TiO2 in Fd-3m; DFT-PBE; calculated min. direct gap: 3.342 eV; vs experiment: TiO2 (anatase, I41/amd): smallest direct gap 3.5 eV
O10 Si3 Zr2 in C2; HSE06@PBE; calculated min. direct gap: 6.921 eV
Al1 Ga1 N2 O8 in C2; SCAN; calculated min. direct gap: 4.818 eV
Ga3 In1 P4 in Cm, under biaxial strain of +3.6% in the (100) plane, other dimensions fixed; GLLB-SC; calculated min. direct gap: 1.444 eV